Computed values

A Zn atom (bonded to 4 O; 3.45 Å from the defect) at an O vacancy (charge 0; the missing O was bonded to 2 In and 1 Zn; nearest metals Zn at 1.2 Å, In at 1.9 Å, In at 2.1 Å, Zn at 3.2 Å and Zn at 3.4 Å) in amorphous In-Zn-O with In:Zn = 1:3 was studied in LAK on r2SCAN geometries (remark: such values missed their lab check; a learned potential made the glass), where its ⁶⁷Zn quadrupole coupling constant (C_Q) equals 12.6 MHz. A Zn atom (with a share of the trapped electrons; neighbours O at 1.94, 2.01 and 2.16 Å; nearest metal Ga at 2.53 Å; 1.73 Å from the defect) at an O vacancy with one H 2.5 Å away (charge -1; as H on metal; the missing O was bonded to 1 Ga and 2 Zn; the metals nearest to the vacant site are Ga at 1.6 Å, Zn at 1.7 Å, Zn at 2.2 Å, Ga at 2.9 Å and Ga at 3.3 Å) in amorphous Ga-Zn-O with Ga:Zn = 1:1 was studied in r2SCAN (remark: such values missed their lab check; a learned potential made the glass; metals trap two of the electrons; the sign means little, as η is near 1), where its ⁶⁷Zn quadrupole coupling constant (C_Q) equals 23.1 MHz and its asymmetry ηQ of the quadrupole coupling tensor equals 0.89. Within r2SCAN, a Zn atom (bonded to 4 O; 3.88 Å from the defect) at an O vacancy (charge 0; the missing O was bonded to 1 Ga and 3 Zn; nearest metals Zn at 1.7 Å, Zn at 1.8 Å, Zn at 1.9 Å, Ga at 3.0 Å and Zn at 3.2 Å) in amorphous Ga-Zn-O with Ga:Zn = 1:2 (remark: such values missed their lab check; a learned potential made the glass; includes a lasting rearrangement of the glass) is found to have a ⁶⁷Zn quadrupole coupling constant (C_Q) of -18.0 MHz and an asymmetry ηQ of the quadrupole coupling tensor of 0.40. Within LAK on r2SCAN geometries, a Zn atom (bonded to 4 O; 2.76 Å from the defect) at an O vacancy holding one H (charge -1; as H on metal; the missing O was bonded to 1 Ga and 3 Zn; nearest metals Ga at 1.7 Å, Zn at 1.8 Å, Zn at 2.3 Å, Zn at 2.6 Å and Zn at 3.1 Å) in amorphous Ga-Zn-O with Ga:Zn = 1:5 (remark: such values missed their lab check; a learned potential made the glass; it may ionize in a larger cell; metals trap two of the electrons, and in HSE06 such forms are almost never as stable as charge +1) is found to have a ⁶⁷Zn quadrupole coupling constant (C_Q) of 17.2 MHz. Within r2SCAN, a Zn atom (bonded to 4 O at 1.95 to 2.11 Å) in amorphous In-Zn-O with In:Zn = 1:5 (undefected host, quenched structure no. 6) (remark: such values missed their lab check; a learned potential made the glass) is found to have a ⁶⁷Zn quadrupole coupling constant (C_Q) of 35.9 MHz and an asymmetry ηQ of the quadrupole coupling tensor of 0.26. Within r2SCAN, a Zn atom (bonded to 4 O at 1.94 to 2.02 Å) in amorphous In-Ga-Zn oxide (In:Ga:Zn = 2:1:3) (defect-free, quenched sample 4) (remark: such values missed their lab check; a learned potential made the glass) is found to have a ⁶⁷Zn quadrupole coupling constant (C_Q) of -7.2 MHz and an asymmetry ηQ of the quadrupole coupling tensor of 0.41.